First-principles data

DFT (r2SCAN) predicts that VMn2Ru (space group F-43m) has an electrons per atom (filled shells, V 3d) of 3.9, a band centre from the Fermi level (filled shells, V 3d) of -2.33 eV, an electrons per atom (filled shells, Mn 3d) of 5.6, a band centre from the Fermi level (filled shells, Mn 3d) of -3.27 eV, an electrons per atom (filled shells, Ru 4d) of 7.5 and a band centre from the Fermi level (filled shells, Ru 4d) of -3.00 eV.

DFT (r2SCAN) predicts that GaMn6V5 (space group Immm, No. 71) has a volume of 13.4 Å³/atom.

DFT (r2SCAN) predicts that MnSi2Zr (space group Immm, No. 71) has a mean interband ε2 from 800 to 2500 nm of 39.

DFT (r2SCAN) gives tricopper silicide (Cu3Si) (space group I4/mmm, No. 139) an elastic constant (C11) of 219 GPa, an elastic constant (C12) of 137 GPa, an elastic constant (C13) of 134 GPa, an elastic constant (C33) of 230 GPa, an elastic constant (C44) of 87.2 GPa and an elastic constant (C66) of 89.9 GPa.

DFT (r2SCAN) predicts that Al4O7Pb (space group Pmn21, No. 31) has an electron mass (along c) of 0.63 m_e, an electron mass (along a) of 0.67 m_e and an electron mass (along b) of 0.69 m_e.

DFT (r2SCAN) gives AuPdTi3 (space group I4mm, No. 107) a log moment slope with log volume of 1.13 and a hydrostatic bulk modulus of 139 GPa.

DFT (r2SCAN) predicts that GaMn4Se8 (space group F-43m, No. 216) has a states at the Fermi level of 0.24 per eV per atom.

r2SCAN+rVV10 gives Bi3ScS6 (space group R-3) a mean Bader basin volume (Bi) of 23.2 Å³, a mean Bader basin volume (Sc) of 10.1 Å³ and a mean Bader basin volume (S) of 30.1 Å³.

DFT (r2SCAN) gives CCaFe2ScSi2 (space group Cm, No. 8) a shear modulus of 73.7 GPa, a Young's modulus of 176 GPa, a Poisson ratio of 0.19, a density of 4.24 g/cm³, a hydrostatic bulk modulus of 95.3 GPa and a universal anisotropy index of 0.20.

hybrid DFT (HSE06) predicts that In3K3O8Pd (space group R-3m, No. 166) has a computed least direct gap of 3.57 eV and a computed band gap with spin-orbit coupling of 3.08 eV.

DFT (r2SCAN) predicts that O12Pb3Sr5Zn (space group P-62m, No. 189) has an electrons per atom (filled shells, O 2p) of 5.1 and a band centre from the valence band top (filled shells, O 2p) of -1.26 eV.

DFT (r2SCAN) predicts that Cs3InO12S3 (space group R3c, No. 161) has an energy above hull of 0.0 meV/atom, a cohesive energy of 4.37 eV/atom and a density of 3.84 g/cm³.

r2SCAN+rVV10 gives RbRhNpSe3 (space group P21/m) a formation energy of -1.24 eV/atom.

DFT (r2SCAN) predicts that AgAs2 (space group P21/c, No. 14) has an electron mass (at 12° from the normal to the bc plane) of 0.21 m_e, an electron mass (at 12° from c) of 0.25 m_e and an electron mass (along b) of 0.28 m_e.

DFT (r2SCAN) predicts that ScTi2Zn6 (space group P6/mmm, No. 191) has an electrons per atom (filled shells, Sc 3d) of 2.3, a band centre from the Fermi level (filled shells, Sc 3d) of -1.87 eV, an electrons per atom (filled shells, Ti 3d) of 3.2, a band centre from the Fermi level (filled shells, Ti 3d) of -1.45 eV, an electrons per atom (filled shells, Zn 3d) of 9.9 and a band centre from the Fermi level (filled shells, Zn 3d) of -7.44 eV.

r2SCAN+rVV10 gives Cl6OSZr (space group P21/c, No. 14) (remark: elastically unstable) an elastic constant (C11) of 18.0 GPa, an elastic constant (C12) of 3.6 GPa, an elastic constant (C13) of 4.7 GPa, an elastic constant (C22) of 13.2 GPa, an elastic constant (C23) of 5.4 GPa and an elastic constant (C33) of 17.1 GPa.

r2SCAN+U predicts that Na2Mn(SO4)2·2H2O (space group P21/c) has an elastic constant (C11) of 77.1 GPa, an elastic constant (C12) of 28.7 GPa, an elastic constant (C13) of 39.4 GPa, an elastic constant (C22) of 69.0 GPa, an elastic constant (C23) of 25.5 GPa and an elastic constant (C33) of 77.3 GPa.

DFT (r2SCAN) predicts that AlGa8 (space group I4/mmm, No. 139) has a volume of 17.9 Å³/atom.

DFT (r2SCAN) gives Al5PtY3 (space group P-62m, No. 189) an electrons per atom (filled shells, Y 4d) of 2.1, a band centre from the Fermi level (filled shells, Y 4d) of -2.12 eV, an electrons per atom (filled shells, Pt 5d) of 8.9, a band centre from the Fermi level (filled shells, Pt 5d) of -3.94 eV, an electrons per atom (filled shells, Al 3p) of 2.3 and a band centre from the Fermi level (filled shells, Al 3p) of -2.70 eV.

r2SCAN+U+rVV10 predicts that K2MoBr4Cl2 (space group C2/m) has a quadrupole coupling size (Mo) of 6.94 MHz, a highest NQR line (Mo) of 1.98 MHz, a field gradient Vzz (Br) of 24.9 ×10²¹ V/m², a field gradient's asymmetry (Br) of 0.09, a quadrupole coupling size (Br) of 186 MHz and a highest NQR line (Br) of 93.2 MHz.

DFT (r2SCAN) predicts that YAu2Ga (space group R-3m) has a volume of 20.1 Å³/atom.

DFT (r2SCAN) gives Co2Fe3Ti4 (space group P-3m1, No. 164) a net magnetic moment of 0.60 μB/atom.

r2SCAN shifted to the HSE06 gap gives RbZn4AsP2 (space group P4/mmm) a refractive index at 589 nm (across c) of 3.51 and a refractive index at 589 nm (along c) of 3.37.

DFT (r2SCAN) gives Sr2Eu(BO3)2 (space group C2/m) a nearest neighbours (B–O) of 1.37 Å, a nearest neighbours (Eu–O) of 2.43 Å and a nearest neighbours (Sr–O) of 2.59 Å.